crystal; case; method; remark; result
Si dangling bond (backed by one Ge, one O and one Si) with added CH3 near the interface of HfO2/SiO2 on Si0.75Ge0.25(001) strained to Si; 0.6 Å inside Si0.75Ge0.25 from interface 1, the top Si0.75Ge0.25 (001) surface capped by SiO2; r2SCAN; "one site in one model; the site was built around H, so may be tight; a lower structure may be missing; not checked against measurements"; "passivation reaction energy (negative if exothermic) exchanging atoms with graphite and H2 molecules (Fermi level at mid-gap of Si0.75Ge0.25) -1.62 eV; passivation reaction energy (negative if exothermic) from CH4, releasing 1/2 H2 (Fermi level at mid-gap of Si0.75Ge0.25) -0.38 eV"
S adsorbed on clean RuAl(110), coverage 8.0 nm⁻²; reaction 1/2 S2(g) → S(surface), 1.00 nm² slab cell; RPBE//r²SCAN+rVV10; "r2SCAN+rVV10 missed its lab check; r2SCAN+rVV10's magnetism here may be an artefact"; "mean energy change of the reaction on going from zero to this coverage -2.18 eV; average reaction energy from 4.0 per nm² to this coverage -1.85 eV"